1. surface reaction CHICO(ads) + O(ads) → CICO(ads) + OH(ads) on Ru(0001): RPBE//rev-vdW-DF2 (remark: further bonds break past the saddle; the top lies below the separated reactants or products) transition-state energy relative to the separately adsorbed reactants 1.83 eV
2. the reaction MoO2Cl2* + AlH3* → AlH3Cl* + MoO2Cl* on Mo(110): RPBE//rev-vdW-DF2 (remark: only an estimate, as no saddle converged) transition-state energy relative to the separately adsorbed reactants 1.62 eV